Simulation summary

RPA@PBEsol//r2SCAN+rVV10 predicts that NH3 adsorbed on α-quartz SiO2(10-10) with 7.6 vicinal silanols per nm² (coverage 0.76 per nm², intact) (remark: the same calculation in CCSD(T)-corrected RPA+rSE missed its lab check) has an adsorption energy (negative if bound) of -0.58 eV.